Relaxed structures from a DFT study of Te on Sb's site at the Sb core of the 90° Shockley partial in AlSb (F-43m)

They can include metastable forms and reference structures, such as a clean host or a free molecule. Learned potentials proposed many of the starting structures, and made any amorphous part.

The defect in the dipole's cell (Al288Sb287Te, charge -2, net moment 1 μB), relaxed in r2SCAN:
576
Lattice="21.3824 -21.4636 0.0156 23.9224 21.4636 -0.0279 0 0 17.4789" pbc="T T T"
Sb 22.243 -18.343 0.017
Al 24.74 -17.436 0.019
Sb 17.042 -14.785 0.01
Sb 24.63 -14.759 0.011
Al 19.572 -13.876 0.013
Al 27.117 -13.815 0.005
Sb 11.95 -11.213 0.017
Sb 19.55 -11.192 0.011
Sb 27.086 -11.153 0.003
Al 22.078 -10.292 0.009
Sb 22.121 -7.613 0.011
Sb 29.616 -7.615 -0.002
Al 32.127 -6.754 0.012
Al 9.376 -6.676 0.017
Al 17.089 -6.708 0.003
Al 24.646 -6.705 0.006
Sb 32.189 -4.098 0.018
Sb 39.504 -4.127 0.034
Sb 9.285 -3.995 0.021
Sb 17.223 -4.029 -0.002
Sb 24.772 -4.029 0.009
Al 4.187 -3.12 0.015
Al 19.79 -3.139 0.004
Al 27.298 -3.113 -0.001
Sb 20.156 -0.476 0
Sb 41.683 -0.486 -0.011
Sb 27.603 -0.444 -0.001
Al 39.15 0.349 0.05
Al 1.26 0.452 0.033
Sb 23.014 3.117 0.002
Sb 30.604 3.119 0.01
Sb 15.629 3.261 -0.006
Al 25.551 4.031 0.005
Al 18.122 4.077 0.004
Sb 33.289 6.648 0.026
Sb 18.199 6.732 0.003
Sb 25.68 6.708 0.002
Al 35.848 7.527 -0.004
Al 20.7 7.611 -0.002
Al 28.216 7.602 0.008
Sb 20.728 10.277 -0.001
Sb 28.261 10.284 0
Al 15.719 11.133 0.011
Al 23.232 11.181 -0.007
Al 30.796 11.176 0.009
Sb 15.694 13.789 0.038
Sb 23.197 13.854 -0.011
Sb 30.774 13.862 -0.005
Al 18.187 14.679 0.001
Al 25.705 14.757 -0.012
Sb 25.599 17.432 -0.019
Al 20.574 18.303 -0.009
Al 34.69 -3.239 0.107
Sb 3.808 -0.453 0.098
Al 8.669 0.433 0.064
Al 33.216 3.943 0.054
Sb 35.034 -0.623 0.296
Al 15.093 0.672 0.324
Al 12.73 0.664 1.409
Sb 13.325 -3.902 2.022
Al 13.263 -6.611 2.117
Sb 37.761 -0.568 2.091
Sb 31.257 -0.485 2.145
Sb 11.933 3.173 2.061
Al 7.065 4.082 2.144
Al 9.473 7.645 2.121
Sb 18.47 -18.338 2.19
Al 20.981 -17.432 2.199
Sb 20.862 -14.757 2.194
Sb 28.364 -14.719 2.172
Al 15.733 -13.919 2.197
Al 23.375 -13.861 2.193
Sb 15.741 -11.21 2.189
Sb 23.338 -11.186 2.191
Sb 30.83 -11.168 2.165
Al 10.694 -10.252 2.205
Al 18.28 -10.297 2.198
Al 25.847 -10.276 2.191
Al 33.351 -10.341 2.177
Sb 33.345 -7.697 2.178
Sb 18.327 -7.606 2.205
Sb 25.879 -7.606 2.19
Sb 10.711 -7.534 2.198
Al 20.871 -6.714 2.198
Al 28.393 -6.715 2.181
Sb 5.505 -3.994 2.208
Sb 21.004 -4.033 2.207
Sb 28.489 -4.043 2.181
Al 31.001 -3.16 2.185
Al 38.259 -3.174 2.195
Al 15.97 -3.078 2.164
Al 23.548 -3.122 2.194
Al 8.031 -3.042 2.245
Sb 23.849 -0.451 2.206
Al 19.037 0.433 2.223
Al 26.389 0.473 2.18
Al 42.845 0.464 2.175
Sb 34.502 2.989 2.247
Sb 4.606 3.117 2.187
Sb 19.287 3.108 2.19
Sb 26.796 3.134 2.196
Al 37.159 3.824 2.177
Al 21.796 4.019 2.193
Al 29.372 4.017 2.209
Al 14.378 4.153 2.15
Sb 37.121 6.563 2.172
Sb 21.921 6.695 2.185
Sb 29.482 6.704 2.197
Sb 14.446 6.795 2.181
Al 16.96 7.608 2.186
Al 24.435 7.609 2.187
Al 32.044 7.565 2.222
Sb 16.973 10.262 2.191
Sb 24.483 10.287 2.182
Sb 32.084 10.273 2.195
Al 19.473 11.153 2.185
Al 27.003 11.194 2.183
Sb 19.443 13.816 2.185
Sb 26.985 13.875 2.178
Al 21.932 14.733 2.176
Al 29.509 14.787 2.182
Sb 21.831 17.402 2.172
Al 24.312 18.325 2.167
Sb 23.978 20.997 2.179
Al 35.835 -6.811 2.252
Sb 35.812 -4.165 2.317
Sb 16.543 -0.456 2.259
Al 5.122 0.463 2.258
Sb 7.722 -0.367 2.416
Al 33.791 0.364 2.417
Sb 12.77 -0.409 3.939
Al 39.068 0.426 4.208
Sb 14.506 -7.535 4.341
Sb 32.097 -4.241 4.347
Al 12.169 -3.008 4.266
Sb 41.625 -0.466 4.332
Al 30.095 0.445 4.313
Sb 15.542 3.11 4.316
Al 41.096 4.017 4.346
Al 10.733 4.126 4.27
Sb 10.718 6.782 4.294
Al 20.572 18.325 4.348
Sb 22.248 -18.337 4.386
Al 24.747 -17.434 4.388
Sb 17.066 -14.766 4.376
Sb 24.625 -14.763 4.379
Al 19.592 -13.867 4.38
Al 27.124 -13.862 4.372
Sb 11.957 -11.207 4.383
Sb 19.564 -11.187 4.377
Sb 27.076 -11.195 4.372
Al 22.089 -10.292 4.377
Al 29.581 -10.316 4.357
Al 14.482 -10.249 4.364
Sb 29.578 -7.664 4.365
Sb 22.131 -7.614 4.377
Al 32.099 -6.872 4.361
Al 17.069 -6.67 4.388
Al 24.651 -6.704 4.374
Al 9.459 -6.552 4.389
Sb 39.499 -4.093 4.367
Sb 17.166 -3.981 4.4
Sb 24.777 -4.03 4.374
Sb 9.49 -3.817 4.395
Al 4.162 -3.129 4.383
Al 19.756 -3.118 4.391
Al 27.301 -3.124 4.367
Sb 3.801 -0.458 4.383
Sb 27.576 -0.453 4.367
Al 15.269 0.421 4.417
Al 1.276 0.461 4.371
Al 22.67 0.453 4.423
Sb 23.021 3.12 4.381
Sb 30.648 3.09 4.393
Sb 38.573 3.081 4.35
Sb 8.238 3.26 4.363
Al 33.291 3.898 4.448
Al 18.046 3.999 4.365
Al 25.555 4.039 4.378
Sb 33.314 6.617 4.414
Sb 18.164 6.672 4.367
Sb 25.691 6.72 4.372
Al 35.866 7.536 4.36
Al 20.671 7.575 4.368
Al 28.226 7.625 4.373
Al 13.213 7.652 4.364
Sb 20.714 10.245 4.364
Sb 13.209 10.298 4.367
Sb 28.287 10.314 4.367
Al 15.728 11.124 4.378
Al 23.216 11.165 4.366
Al 30.826 11.228 4.368
Sb 15.715 13.771 4.395
Sb 23.189 13.839 4.36
Sb 30.842 13.933 4.36
Al 18.191 14.707 4.366
Al 25.693 14.747 4.36
Sb 25.583 17.421 4.354
Al 34.538 -3.304 4.505
Sb 20.122 -0.454 4.472
Al 8.832 0.671 4.7
Sb 34.056 -0.678 4.958
Al 11.189 0.657 5.786
Sb 31.434 -0.647 6.333
Sb 37.992 -0.503 6.424
Sb 11.907 3.173 6.438
Sb 15.767 -11.166 6.547
Sb 30.832 -11.173 6.542
Al 13.26 -6.61 6.548
Sb 13.315 -3.9 6.541
Al 30.986 -3.271 6.528
Al 38.244 -3.185 6.53
Al 42.847 0.462 6.512
Al 14.4 4.044 6.513
Sb 14.43 6.713 6.533
Sb 37.187 6.68 6.549
Al 9.479 7.632 6.497
Al 16.939 7.575 6.549
Sb 24.477 10.277 6.55
Al 19.468 11.135 6.545
Al 26.997 11.181 6.549
Sb 19.448 13.798 6.534
Sb 26.973 13.859 6.543
Al 21.932 14.739 6.542
Al 29.495 14.763 6.539
Sb 21.831 17.414 6.531
Al 24.316 18.335 6.54
Sb 24.013 21.013 6.542
Sb 18.463 -18.339 6.569
Al 20.979 -17.438 6.574
Sb 20.86 -14.76 6.57
Sb 28.359 -14.713 6.575
Al 15.79 -13.859 6.56
Al 23.374 -13.867 6.568
Sb 23.334 -11.19 6.565
Al 10.697 -10.254 6.568
Al 18.305 -10.28 6.561
Al 25.844 -10.285 6.556
Al 33.342 -10.314 6.568
Sb 33.339 -7.667 6.573
Sb 18.349 -7.598 6.557
Sb 25.871 -7.616 6.56
Sb 10.711 -7.537 6.57
Al 35.852 -6.841 6.594
Al 20.891 -6.71 6.563
Al 28.386 -6.742 6.555
Sb 35.824 -4.196 6.63
Sb 28.466 -4.077 6.556
Sb 5.479 -4.026 6.558
Sb 21.026 -4.035 6.56
Al 7.992 -3.066 6.562
Al 23.571 -3.122 6.565
Al 15.926 -3.044 6.608
Sb 23.923 -0.458 6.581
Al 18.815 0.444 6.641
Al 4.905 0.452 6.613
Al 26.449 0.476 6.571
Sb 4.595 3.128 6.565
Sb 19.254 3.102 6.559
Sb 26.807 3.141 6.56
Sb 34.737 3.064 6.635
Al 21.776 4.008 6.558
Al 29.375 4.028 6.551
Al 37.28 3.989 6.558
Al 7.064 4.09 6.575
Sb 21.91 6.687 6.555
Sb 29.485 6.713 6.556
Al 24.427 7.6 6.553
Al 32.041 7.589 6.567
Sb 16.968 10.233 6.555
Sb 32.082 10.29 6.553
Sb 7.391 -0.445 6.658
Sb 16.206 -0.371 6.781
Al 35.526 0.469 6.844
Sb 11.157 -0.434 8.298
Al 11.8 -3.034 8.628
Al 39.152 0.417 8.614
Al 10.744 4.11 8.636
Al 27.118 -13.812 8.747
Sb 27.091 -11.149 8.745
Al 14.496 -10.276 8.739
Al 29.603 -10.271 8.727
Sb 14.541 -7.58 8.711
Sb 29.628 -7.605 8.741
Al 17.096 -6.7 8.746
Sb 39.5 -4.135 8.688
Sb 17.229 -4.023 8.742
Al 27.332 -3.107 8.746
Sb 20.166 -0.471 8.749
Sb 41.674 -0.476 8.701
Sb 27.774 -0.447 8.684
Al 30.382 0.448 8.65
Al 22.697 0.451 8.748
Sb 8.302 3.123 8.728
Sb 23.014 3.12 8.743
Sb 30.69 3.115 8.703
Sb 38.574 3.064 8.748
Sb 15.625 3.261 8.735
Al 25.552 4.033 8.74
Al 41.094 4.018 8.737
Al 18.117 4.081 8.745
Sb 18.195 6.735 8.741
Sb 25.68 6.71 8.74
Sb 33.318 6.654 8.74
Sb 10.708 6.764 8.681
Al 13.213 7.616 8.717
Al 20.696 7.614 8.738
Al 28.216 7.603 8.739
Al 35.871 7.554 8.739
Sb 13.208 10.268 8.728
Sb 20.726 10.278 8.736
Sb 28.262 10.285 8.736
Al 15.725 11.105 8.74
Al 23.229 11.184 8.734
Al 30.795 11.181 8.738
Sb 23.198 13.856 8.729
Sb 30.774 13.866 8.731
Al 18.194 14.67 8.71
Al 25.705 14.76 8.73
Sb 25.601 17.434 8.725
Al 20.566 18.309 8.711
Sb 22.241 -18.34 8.766
Al 24.739 -17.434 8.765
Sb 17.062 -14.761 8.754
Sb 24.63 -14.756 8.755
Al 19.589 -13.862 8.757
Sb 11.959 -11.192 8.761
Sb 19.562 -11.178 8.753
Al 22.089 -10.283 8.752
Sb 22.133 -7.603 8.754
Al 9.377 -6.675 8.758
Al 24.66 -6.698 8.751
Al 32.143 -6.739 8.756
Sb 32.205 -4.069 8.753
Sb 9.285 -3.994 8.762
Sb 24.798 -4.019 8.752
Al 4.189 -3.119 8.759
Al 19.796 -3.133 8.751
Al 8.668 0.433 8.807
Al 1.265 0.455 8.792
Al 33.305 3.948 8.769
Sb 15.71 13.753 8.756
Al 34.737 -3.281 8.866
Sb 3.811 -0.451 8.85
Al 15.088 0.672 9.066
Sb 35.253 -0.666 9.257
Al 12.727 0.664 10.15
Sb 37.895 -0.688 10.683
Sb 13.325 -3.901 10.763
Sb 11.931 3.173 10.801
Sb 18.464 -18.341 10.95
Sb 20.861 -14.757 10.942
Sb 28.364 -14.716 10.914
Al 15.738 -13.914 10.94
Al 23.375 -13.858 10.938
Sb 15.745 -11.205 10.932
Sb 23.344 -11.181 10.934
Sb 30.826 -11.163 10.911
Al 18.285 -10.294 10.94
Al 25.855 -10.267 10.934
Al 33.34 -10.328 10.927
Al 10.696 -10.249 10.949
Sb 33.332 -7.68 10.938
Sb 18.335 -7.601 10.947
Sb 25.896 -7.595 10.933
Sb 10.712 -7.531 10.94
Al 20.88 -6.709 10.94
Al 28.412 -6.698 10.927
Al 13.264 -6.608 10.861
Sb 21.022 -4.027 10.947
Sb 28.529 -4.024 10.931
Al 38.266 -3.325 10.886
Al 15.97 -3.076 10.905
Al 23.572 -3.115 10.936
Al 31.051 -3.143 10.949
Sb 31.383 -0.476 10.916
Sb 23.932 -0.448 10.928
Al 26.51 0.456 10.89
Al 42.798 0.457 10.912
Sb 4.608 3.118 10.93
Sb 19.286 3.113 10.929
Sb 26.82 3.128 10.911
Al 37.145 3.839 10.931
Al 21.795 4.025 10.931
Al 29.395 4.001 10.906
Al 7.065 4.085 10.886
Al 14.376 4.152 10.891
Sb 37.127 6.575 10.921
Sb 21.919 6.7 10.925
Sb 29.493 6.693 10.912
Sb 14.445 6.794 10.923
Al 9.472 7.648 10.864
Al 16.96 7.606 10.928
Al 24.435 7.61 10.925
Al 32.046 7.579 10.929
Sb 16.973 10.259 10.933
Sb 24.482 10.288 10.921
Sb 32.084 10.283 10.92
Al 19.471 11.154 10.92
Al 27.003 11.193 10.921
Sb 19.438 13.818 10.911
Sb 26.984 13.874 10.918
Al 21.927 14.735 10.912
Al 29.509 14.785 10.922
Sb 21.82 17.405 10.898
Al 24.302 18.327 10.905
Sb 23.944 20.998 10.923
Al 20.978 -17.432 10.951
Al 35.852 -6.895 10.976
Sb 35.826 -4.274 11.047
Sb 5.505 -3.996 10.95
Al 8.03 -3.043 10.987
Sb 16.541 -0.454 10.998
Al 19.034 0.438 10.962
Al 5.123 0.463 11.007
Sb 34.493 3.049 10.997
Sb 7.722 -0.368 11.16
Al 33.882 0.421 11.226
Sb 12.769 -0.409 12.679
Al 12.168 -3.008 13.007
Sb 41.528 -0.484 13.049
Al 38.908 0.328 13.012
Al 10.734 4.126 13.011
Sb 10.718 6.782 13.034
Sb 22.254 -18.336 13.129
Al 24.753 -17.427 13.13
Sb 17.033 -14.808 13.122
Sb 24.632 -14.753 13.121
Al 19.566 -13.89 13.124
Al 27.131 -13.844 13.114
Sb 11.957 -11.212 13.128
Sb 19.554 -11.205 13.119
Sb 27.094 -11.172 13.114
Al 14.48 -10.253 13.108
Al 22.082 -10.298 13.118
Al 29.599 -10.273 13.101
Sb 22.135 -7.618 13.117
Sb 29.62 -7.61 13.113
Sb 14.506 -7.538 13.082
Al 17.068 -6.672 13.128
Al 24.658 -6.698 13.116
Al 32.133 -6.749 13.122
Al 9.457 -6.553 13.13
Sb 32.202 -4.092 13.133
Sb 39.51 -4.123 13.101
Sb 17.168 -3.981 13.138
Sb 24.802 -4.023 13.115
Sb 9.49 -3.819 13.136
Al 4.155 -3.132 13.122
Al 19.759 -3.117 13.124
Al 27.332 -3.109 13.118
Sb 3.787 -0.46 13.122
Sb 27.668 -0.443 13.11
Al 22.696 0.449 13.131
Al 1.257 0.458 13.11
Al 30.215 0.461 13.12
Sb 38.496 2.996 13.117
Sb 15.544 3.11 13.054
Sb 23.03 3.119 13.109
Sb 30.624 3.123 13.12
Sb 8.241 3.259 13.102
Al 18.047 4.004 13.106
Al 25.569 4.03 13.101
Al 41.04 3.965 13.101
Sb 18.164 6.678 13.111
Sb 25.697 6.712 13.102
Sb 33.291 6.674 13.135
Al 35.857 7.529 13.11
Al 20.67 7.582 13.109
Al 28.234 7.613 13.099
Al 13.212 7.652 13.103
Sb 13.207 10.298 13.106
Sb 20.709 10.254 13.106
Sb 28.289 10.305 13.099
Al 15.73 11.112 13.127
Al 23.214 11.166 13.105
Al 30.826 11.222 13.105
Sb 23.182 13.841 13.099
Sb 30.842 13.928 13.099
Al 18.191 14.678 13.104
Al 25.689 14.746 13.099
Sb 25.574 17.42 13.092
Al 20.571 18.318 13.081
Al 34.681 -3.161 13.188
Sb 20.14 -0.454 13.195
Al 15.268 0.421 13.155
Al 33.224 3.98 13.176
Sb 15.714 13.754 13.151
Sb 35.176 -0.573 13.254
Al 8.835 0.671 13.441
Al 11.191 0.658 14.527
Al 42.785 0.441 15.241
Sb 11.91 3.174 15.177
Al 9.481 7.638 15.234
Sb 18.452 -18.354 15.305
Al 20.97 -17.444 15.31
Sb 20.853 -14.766 15.309
Sb 28.363 -14.709 15.313
Al 15.728 -13.925 15.302
Al 23.37 -13.865 15.306
Sb 15.74 -11.216 15.286
Sb 23.338 -11.186 15.304
Sb 30.836 -11.166 15.279
Al 10.694 -10.256 15.31
Al 18.28 -10.308 15.3
Al 25.849 -10.27 15.294
Al 33.343 -10.3 15.302
Sb 33.345 -7.651 15.308
Sb 18.337 -7.62 15.294
Sb 25.889 -7.596 15.3
Sb 10.709 -7.539 15.31
Al 35.853 -6.808 15.34
Al 20.879 -6.722 15.298
Al 28.405 -6.695 15.296
Al 13.258 -6.612 15.286
Sb 5.477 -4.031 15.295
Sb 21.019 -4.045 15.293
Sb 28.524 -4.022 15.306
Sb 13.315 -3.901 15.28
Al 38.305 -3.28 15.31
Al 7.99 -3.068 15.3
Al 23.564 -3.128 15.294
Al 31.045 -3.127 15.311
Al 15.926 -3.045 15.344
Te 37.993 -0.629 15.332
Sb 23.913 -0.462 15.301
Sb 31.415 -0.469 15.311
Al 4.906 0.452 15.345
Al 26.436 0.473 15.282
Sb 4.601 3.128 15.302
Sb 19.261 3.102 15.295
Sb 26.796 3.138 15.297
Al 37.118 3.823 15.311
Al 14.403 4.044 15.252
Al 21.784 4.006 15.29
Al 29.357 4.035 15.3
Al 7.069 4.093 15.313
Sb 37.12 6.562 15.293
Sb 14.433 6.712 15.27
Sb 21.915 6.686 15.291
Sb 29.477 6.718 15.296
Al 16.94 7.58 15.296
Al 24.434 7.594 15.288
Al 32.031 7.595 15.318
Sb 16.966 10.24 15.311
Sb 24.479 10.273 15.286
Sb 32.077 10.294 15.298
Al 19.466 11.142 15.292
Al 27 11.174 15.285
Sb 19.438 13.807 15.292
Sb 26.973 13.853 15.28
Al 21.926 14.738 15.284
Al 29.495 14.757 15.278
Sb 21.82 17.412 15.274
Al 24.305 18.333 15.278
Sb 23.971 21.01 15.271
Sb 35.831 -4.168 15.366
Sb 7.391 -0.446 15.395
Al 34.017 0.322 15.44
Al 18.822 0.443 15.365
Sb 34.484 3.006 15.357
Sb 16.211 -0.371 15.514
Sb 11.158 -0.434 17.037
Sb 14.536 -7.592 17.447
Al 11.801 -3.035 17.366
Al 30.138 0.465 17.43
Al 10.746 4.111 17.374
Sb 10.711 6.765 17.416
Al 14.486 -10.291 17.473
Al 29.598 -10.277 17.463
Al 22.683 0.45 17.47
Sb 38.544 3 17.464
Sb 8.304 3.123 17.465
Al 41.059 3.993 17.462
Al 13.217 7.616 17.451
Sb 13.212 10.267 17.455
